rev-vdW-DF2//r2SCAN+rVV10 run on amorphous HfO2 with 6.7 OH per nm², reaction [C3H3N2]H* + HfCl4 → [C3H3N2]HfCl3* + HCl at a full inhibitor layer of imidazole (bound by imidazole + OH* → C3H3N2* + H2O; 3.3 per nm²), 1.19 nm² cell (remark: not checked against measurements; one patch of a glass that a learned potential made) finished: reaction energy (from the separated reactants to the separated products) = -0.50 eV